Simulation summary

3C-carborundum [F4̄3m]; LDA (remark: doubtful: it includes the strain energy of another functional's geometry); formation energy per atom -0.25 eV atom⁻¹; vs lab value: formation enthalpy -65.3 kJ/mol (β, cubic, 298 K)
Li₂CS₂O [Cc]; PBE; electron band mass 1.70 m_0
Ni2Cu3 [Immm], (001) surface, 18.6 Å film; optB88-vdW (remark: doubtful); average DOS within approximately ±0.2 eV of the Fermi level 0.772 states/eV per atom
Ag₂AlGaSe₄ [I4̄], neutral aluminum-on-silver antisite defect (Al(Ag)) (site 2 of 2), 40-atom cell, from the pure elements; r2SCAN (remark: doubtful); defect formation energy 1.79 eV